DFT results

Crystal & Space group & Method & Remark & Result \\
\hline
ReFePt & P3m1 & DFT-PBEsol & not the ground state & elastic tensor component C12 141.6 GPa; elastic tensor component C13 140.6 GPa; elastic tensor component C33 530.3 GPa; elastic tensor component C44 126.8 GPa; highest spin magnetic moment among all atomic sites 1.481 μB; Hill-averaged Poisson ratio 0.264 \\
IrCoCuAl & F-43m & DFT-PBEsol & - & elastic tensor component C12 194.6 GPa; elastic tensor component C44 144.3 GPa; highest spin magnetic moment among all atomic sites 0.879 μB; Hill-averaged Poisson ratio 0.337 \\
Mn2GaGe & Fm-3m & DFT-PBEsol & - & elastic tensor component C12 157.2 GPa; elastic tensor component C44 68.01 GPa; highest spin magnetic moment among all atomic sites 1.350 μB; Hill-averaged Poisson ratio 0.367; polycrystalline longitudinal elastic wave velocity v_l 5.408 km/s; v_t (polycrystal) 2.479 km/s \\
TiIrCoAl & F-43m & DFT-PBEsol & - & elastic tensor component C12 177.6 GPa; elastic tensor component C44 128.5 GPa; highest spin magnetic moment among all atomic sites 0.929 μB; Hill-averaged Poisson ratio 0.308; polycrystalline longitudinal elastic wave velocity v_l 5.816 km/s; v_t (polycrystal) 3.060 km/s \\